First-principles data

HISS predicts that a freestanding sheet of TiS3 [Cmcm, orthorhombic] (1-layer) has a m_e* of 0.54 mₑ.
HSE06 predicts that InAl2Ga2Sb5 [Imm2, orthorhombic] has a m_e* of 0.06 mₑ.
v2-sregTM predicts that ZnGePAs [Cc, monoclinic] (remark: doubtful) has a m_e* of 0.22 mₑ.
LDA predicts that a sheet of Ga4Se3S [Cm] (2 layers) has a m_e* of 0.16 mₑ.
HLE16 gives BaHfSe3 [Cmcm, orthorhombic] a m_e* of 0.34 mₑ.
MS0 gives Fr4HfTe4 [I-42m, tetragonal] a m_e* of 1.03 mₑ.
r²SCAN+D3(BJ) predicts that a freestanding sheet of TeAsCl [P3m1, trigonal] (1-layer) has a m_e* of 0.17 mₑ.
LAK predicts that Ca3PBr2Cl [P4/mmm, tetragonal] has a m_e* of 0.45 mₑ.
rSCAN gives RbScGaF7 [Amm2, orthorhombic] a m_e* of 0.65 mₑ.
r2SCAN predicts that K2MnI2Cl4 [I4/mmm, tetragonal] (remark: doubtful: the gap is so narrow that the bands may be inverted) has a m_e* of 0.50 mₑ.
PBEsol gives ordered Rb0.5K0.5Cl [Fm-3m, cubic] a m_e* of 0.37 mₑ.
HSE06 gives Ca4Pb6As6O24BrCl [P-3, trigonal] a m_e* of 0.93 mₑ.
LDA+U gives ZnGa2S2Te2 [P1] a m_e* of 0.15 mₑ.
HISS predicts that PbGeSn2Se3Te [Amm2, orthorhombic] has a m_e* of 0.23 mₑ.
TASK predicts that Ir4Sb3AsS4 [R3, rhombohedral] has a m_e* of 0.46 mₑ.
LAK gives BaSr2TaN3 [Amm2] a m_e* of 0.70 mₑ.